Q: What does DFT-LDA give for GeSeS (P-4m2) (superlattice with a 2 + 2 repeat)?
A: The E_form is -0.27 eV atom⁻¹.